MgCN2 (space group P63/mmc), -1.2% uniaxial strain along [1-100] | SevenNet-l3i5 (machine-learned potential) | volume 11.1 A^3/atom
TaRhNi4 (space group F-43m) | BLYP | volume 12.9 A^3/atom
ZrPtIn (space group P63/mmc) | r²SCAN | volume 19.4 A^3/atom
RbInI2 (space group C2/c) | HSE | computed VBM–CBM gap 2.78 eV
CdZn7S5Se3 (space group P3m1) | r²SCAN | formation energy -0.90 eV atom⁻¹
K2TeBr4 (space group I4/mmm) | GGA-PBEsol | computed VBM–CBM gap 1.60 eV
ZnSnP2 (zinc tin phosphide) (space group P-4m2) | HSEsol | computed VBM–CBM gap 1.24 eV; vs observed: ZnSnP2 (chalcopyrite, I-42d): band gap 1.45 eV (300 K, direct, undoped)
ScAgIn2 (space group Fm-3m) | GGA-PBEsol | softest optical mode frequency at q = 0 (negative if unstable) 89.25 1/cm